Simulation summary

With rigid-ion Morse (force field), we obtain for Mn2SnTiO6 (#146) an elastic constant C44 of 52.09 GPa, a Poisson's ratio (Hill average) of 0.290, a longitudinal speed of sound in a polycrystal of 6.601 km/s, a transverse speed of sound in a polycrystal of 3.592 km/s and an elastic Debye temperature of 525.8 K. Calculations on Ba2ScTaO6 (P4/mmm) with SevenNet-l3i5 (machine-learned potential) yield an elastic constant C44 of 82.80 GPa, a Poisson's ratio (Hill average) of 0.241, a longitudinal speed of sound in a polycrystal of 6.137 km/s, a transverse speed of sound in a polycrystal of 3.583 km/s and an elastic Debye temperature of 485.6 K. With PET-OMAD-S+D3(BJ) (machine-learned potential), we obtain for Al2AsSb (#115) an elastic constant C44 of 42.85 GPa, a Poisson's ratio (Hill average) of 0.279, a Vickers hardness (empirical estimate) of 4.877 GPa, a longitudinal speed of sound in a polycrystal of 5.039 km/s, a transverse speed of sound in a polycrystal of 2.792 km/s and an elastic Debye temperature of 316.2 K. Calculations on WTiCGe (R3m) with PET-MAD-S 1.6 (machine-learned potential) yield an elastic constant C44 of 80.88 GPa, a Poisson's ratio (Hill average) of 0.272, a longitudinal speed of sound in a polycrystal of 5.049 km/s, a transverse speed of sound in a polycrystal of 2.824 km/s and an elastic Debye temperature of 394.4 K. Calculations on Zr2NbCN2 (#164) with PET-OMat-S (machine-learned potential) yield an elastic constant C44 of 175.8 GPa, a Poisson's ratio (Hill average) of 0.249, a longitudinal speed of sound in a polycrystal of 7.843 km/s, a transverse speed of sound in a polycrystal of 4.535 km/s and an elastic Debye temperature of 654.0 K. Calculations on In2SbP (#115) with PBE (remark: doubtful) yield an elastic constant C44 of 29.15 GPa, a Poisson's ratio (Hill average) of 0.304, a Vickers hardness (empirical estimate) of 3.128 GPa, a longitudinal speed of sound in a polycrystal of 3.801 km/s, a transverse speed of sound in a polycrystal of 2.018 km/s and an elastic Debye temperature of 213.3 K. With SevenNet-0 (machine-learned potential), we obtain for KNaP2O6 (#146) an elastic constant C44 of 35.15 GPa, a Poisson's ratio (Hill average) of 0.039, a longitudinal speed of sound in a polycrystal of 5.782 km/s, a transverse speed of sound in a polycrystal of 4.005 km/s and an elastic Debye temperature of 592.4 K. With PET-OMAD-S (machine-learned potential), we obtain for ZrMo3N4 (#164) an elastic constant C44 of 262.8 GPa.